Calculated properties

Calculations on the NbTiHf2N4(1 0 0) surface [I-4m2, tetragonal] (11.0 Å film) with r2SCAN+SOC yield a density of electronic states g(E) within roughly 0.2 eV on either side of the Fermi level of 0.386 states/eV per atom.
Calculations on the (11-20) surface of TiNb3C2As2 [P3m1] (4.9 Å film) with r2SCAN+rVV10 (remark: doubtful: it includes the strain energy of another functional's geometry) yield a surface energy σ of 2.55 J m-2.
With optB88-vdW, we obtain for the Al_Ge defect in PtSrBaGe [R3m, rhombohedral] (1 in 7) a substitution energy E_sub of -0.01 eV.
Calculations on the Ga4SiO8(0 0 1) surface [C2/m, monoclinic] (7.5 Å film) with HISS yield an IP of 8.45 eV.
Calculations on Fe2Sc3Mg [P4/mmm, tetragonal] with PET-OMat-S (machine-learned potential) yield an average volume per atom of 18.1 Å³ per atom.
With HSE06, we obtain for the BiCuBaAs(1 0 0) surface [P4/nmm, tetragonal] (6.5 Å film) (remark: doubtful: it includes the strain energy of another functional's geometry) a surface energy σ of 0.67 J m-2.
With HISS, we obtain for the (100) surface of Sc4FeCo3 [I4/mmm] (6.5 Å film) a workfunction of 4.17 eV.
With HSE06, we obtain for the Pt4BaSi4(1 0 0) surface [I4/m, tetragonal] (4.2 Å film) (remark: doubtful) a workfunction of 4.56 eV.
With HSE06+D3, we obtain for ordered MoS1.5Te0.5 [C2/m, monoclinic] a theoretical minimum vertical band gap of 1.829 eV.
Calculations on the neutral Ru_Ta defect (14-fold site) in Ru2WTa3 [P4/mmm, tetragonal] (24-atom cell, from the pure elements) with r2SCAN yield an energy of formation of 1.27 eV.
With PBEsol, we obtain for Sn2CuAuPd [P3m1, trigonal] an elastic stiffness coefficient c33 of 189.0 GPa, an elastic stiffness coefficient c44 of 22.17 GPa, a ν (Hill average) of 0.408, a polycrystalline longitudinal sound velocity of 3.630 km/s, a polycrystalline transverse sound velocity of 1.429 km/s and a Debye characteristic temperature from elastic data of 182.3 K.
Calculations on AlGa2ScN4 [Cmmm, orthorhombic] with r2SCAN+D3(BJ)-ATM yield a theoretical largest spacing between adjacent energy levels near the Fermi level of 0.990 eV and a theoretical gap between the highest occupied and lowest unoccupied levels of 0.990 eV.
With mTASK, we obtain for HgAsP [R3m, rhombohedral] an effective mass of electrons of 0.22 m_e.
With HSE06, we obtain for ordered Ta0.25Nb0.75Zn3 [P-6m2, hexagonal] a formation enthalpy of 0.04 eV/atom.
Calculations on ordered In0.5Ga0.5Se [Imm2, orthorhombic] with rev-vdW-DF2 yield a hole effective mass (harmonic mean over directions) of 0.109 m_e.
With PBEsol, we obtain for the Al_Ga defect in GaMn3 [P21/m, monoclinic] (1 in 8) (remark: doubtful) a density of electronic states g(E) within roughly 0.4 eV on either side of the Fermi level of 1.113 states/eV per atom, a spin polarization near the Fermi level of -0.77 % and a highest spin magnetic moment among all atomic sites of 2.084 μB.
With HSE06, we obtain for the Zn6Zr5Y(0 0 1) surface [Immm, orthorhombic] (7.1 Å film) a workfunction of 4.13 eV.
With MACE-MPA-0 (machine-learned potential), we obtain for the Rh_Cu defect (site 1 of 2) in famatinite-type Cu3AsSe4 (1 in 12) a substitution energy E_sub of 0.36 eV.
With PET-MAD-S 1.6 (machine-learned potential), we obtain for the Al2PdPtLa(1 0 0) surface [P4/nmm, tetragonal] (6.5 Å film) a surface energy σ of 1.36 J m-2.
Calculations on InCu3O6 [Cmmm, orthorhombic] with r2SCAN yield a lattice parameter along the a axis of 6.862 Å, a lattice parameter b of 9.666 Å and a c-axis length of 3.137 Å.
Calculations on the AcHO2(1 0 0) surface [P21/m, monoclinic] (4.3 Å film) with PBEsol yield a conduction band minimum below the vacuum level of 1.53 eV.
With r2SCAN+rVV10, we obtain for the Co2Rh7(0001) surface [P-31m, trigonal] (12.8 Å film) (remark: not the ground state) a workfunction of 5.10 eV.
Calculations on In4HgP4S [R3m, rhombohedral] with HSE06 yield a theoretical VBM–CBM gap of 1.13 eV.
Calculations on CsK4H5 [C2/m] with HSEsol yield a theoretical VBM–CBM gap of 3.75 eV.
With PBEsol, we obtain for the Ni_Fe defect in FeCoScGe2 [I-4m2, tetragonal] (1 in 5) a density of electronic states g(E) within roughly 0.4 eV on either side of the Fermi level of 0.740 states/eV per atom.
With r2SCAN+SOC, we obtain for the Ag8As(1 0 0) surface [I4/mmm, tetragonal] (4.3 Å film) (remark: doubtful: it includes the strain energy of another functional's geometry) a surface energy σ of 1.07 J m-2.
With r2SCAN, we obtain for a neutral Sc vacancy (site 3 of 3) in Sc2S3 [R-3] (30-atom cell, S-rich) an energy of formation of 3.91 eV.
With r2SCAN+D4, we obtain for Zn2SrP2 [I4/mmm, tetragonal] an effective mass of electrons of 0.27 m_e.
With HSE06, we obtain for the neutral Cr_In defect in InAu6Cr [P4/mmm, tetragonal] (32-atom cell) (remark: not the ground state) a density of electronic states g(E) within roughly 0.4 eV on either side of the Fermi level of 0.292 states/eV per atom, a spin polarization near the Fermi level of 2.32 %, a total spin moment m_s of the cell of 22.57 μB and a highest spin magnetic moment among all atomic sites of 4.201 μB.
With HSE06, we obtain for HgCdSSe [P3m1, trigonal] a theoretical minimum vertical band gap of 0.761 eV.
Calculations on the Mo2CrCN2(11-20) surface [P-6m2, hexagonal] (4.2 Å film) with BLYP yield a workfunction of 3.73 eV.
Calculations on ZnAlMn2 [P4/mmm, tetragonal] with MACE-MPA-0 (machine-learned potential) yield an average volume per atom of 13.3 Å³ per atom.